DFT results

optB88-vdW//r2SCAN+rVV10 gives tetrakis(ethylmethylamido)hafnium adsorbed on Ru(0001) surface with a full monolayer of hydrogen adsorbed at fcc sites (1.01 nm² cell) (remark: not checked against measurements; crowded by its periodic images) a molecular adsorption energy (negative if bound) of -1.42 eV.

optB88-vdW//r2SCAN+rVV10 predicts that the reaction C3H7O* + H2 → iPrOH + H* at a full inhibitor layer of isopropanol (bound by iPrOH → C3H7O* + ½ H2; 5.0 per nm²) on bare (100) face of TiN (1.78 nm² cell) (remark: r2SCAN+rVV10 missed its lab check on layers' densities and losses; the reference surface relaxed to a lower form) has a transition-state energy (relative to the separated reactants) of 0.71 eV, a largest barrier from a minimum on the path itself of 0.61 eV, a reaction energy (from the separated reactants to the adsorbed products) of 0.68 eV, a reaction energy (from the separated reactants to the separated products) of 1.72 eV and a desorption energy of the gaseous product of 1.04 eV.

transition-state theory on r2SCAN+rVV10 gives tricarbonyl(trimethylenemethane)ruthenium adsorbed on a full inhibitor layer of 2,2,6,6-tetramethyl-3,5-heptanedione (enol) (bound by Hthd → C11H19O2* + ½ H2; 1.3 per nm²), less one molecule per cell, on clean Cu(111) (1.48 nm² cell, gas at 10 Pa) (remark: not checked against measurements; the inhibitors move aside, over an unknown barrier; with estimated vibrations) a log10 of the equilibrium fractional coverage by the intact molecule, ignoring reactions (250 °C) of -1.8.

ωB97M-V//r2SCAN+rVV10 predicts that the reaction OH* + Si(OH)(OtBu)3 → C12H27O4Si* + H2O (Si(OH)(OtBu)3 = tris(tert-butoxy)(hydroxy)silane) at a full inhibitor layer of (dimethylamino)trimethylsilane (bound by SiMe3(NMe2) + H* → SiC3H9* + C2H7N; 2.8 per nm²) on amorphous SiO2 with 4.1 OH per nm² (1.45 nm² cell) (remark: not checked against measurements; one patch of a glass that a learned potential made; the slab has a lower form) has a transition-state energy (relative to the separated reactants) of 1.78 eV, an activation barrier (from the adsorbed state) of 2.61 eV, a shift of the transition-state energy by the inhibitor (inhibited less uninhibited surface, each at its best site) of 1.83 eV and a reaction energy (from the separated reactants to the separated products) of 1.45 eV.

transition-state theory on optB88-vdW//r2SCAN+rVV10 gives MoF6 adsorbed on a full inhibitor layer of aniline (bound by aniline → C6H6N* + ½ H2; 2.7 per nm²) on clean W(110) (1.48 nm² cell) (remark: not checked against measurements; with estimated vibrations) a Arrhenius activation energy of molecular desorption (400 °C) of 2.03 eV, a log10 of the rate constant of molecular desorption in s⁻¹ (250 °C) of -3.0, a log10 of the rate constant of molecular desorption in s⁻¹ (400 °C) of 1.4 and a log10 of the rate constant of molecular desorption in s⁻¹ (550 °C) of 4.1.

r2SCAN+rVV10 gives the reaction MoO2Cl2 → MoO2Cl* + Cl* (with one of the surface's O pulled off it and onto the Mo in the product's settled form) on amorphous HfO2 with a surface F density of 6.7 nm⁻² (1.19 nm² cell) (remark: one patch of a glass that a learned potential made; the slab has a lower form) a Bader charge of the reacting Hf atom at the transition state of 2.71 e, a Bader charge of the reacting O atom at the transition state of -1.22 e, a Bader charge of the reacting Mo atom at the transition state of 2.58 e and a Bader charge of the reacting Cl atom at the transition state of -0.72 e.